Computed values

Crystal	Space group	Case	Functional	Remark	Initial-state Sc 2p core-level binding energy shift relative to the pristine crystal for an atom 1.4 Å from the defect center [eV]	Initial-state Sc 2p core-level binding energy shift relative to the pristine crystal for an atom 2.8 Å from the defect center [eV]	Initial-state Sc 2p core-level shift (CLS, binding-energy scale) from the perfect lattice for one atom in the shell 2.9 Å from the defect center, ranked 3rd of the shell's 3 site classes by decreasing value [eV]	Sc 2p BE(defective) − BE(pristine), initial state only, single atom, 2nd highest value of 3 kinds of site at 2.9 Å from the defect centre [eV]	Initial-state ΔE_B(Sc 2p), defective minus perfect crystal, for a single atom 2.9 Å from the defect centre (highest signed value of 3 site types there) [eV]	Initial-state Sc 2p core-level binding energy shift relative to the pristine crystal for an atom 3.4 Å from the defect center [eV]
cubic Sc2O3	Ia-3	F on O's site next to a vacancy of O, charge -1	r²SCAN	such values missed their lab check, which had only other elements	-1.09	0.00	-0.70	-0.62	0.13	-0.36